First-principles data

According to r²SCAN-L, tetragonal TaRu<sub>2</sub>Ag [No. 119] has an atomic volume of 15 A^3/atom.